Simulation summary

Within r²SCAN, cubic Be3CdTe4 (space group P-43m, no. 215) is found to have a lowest zone-centre optic mode frequency (negative when imaginary) of 65.95 cm⁻¹, a lattice thermal conductivity (κ_xx + κ_yy + κ_zz)/3 at 300 K of 10.99 W/(m·K) and an isotopically pure lattice thermal conductivity κ_pure at 300 K, averaged over x, y and z of 11.62 W/(m·K).
Within TM, orthorhombic TaNbNi (space group Fmmm, no. 69) (remark: doubtful: it includes the strain energy of another functional's geometry) is found to have a ΔE_f of -0.20 eV/atom.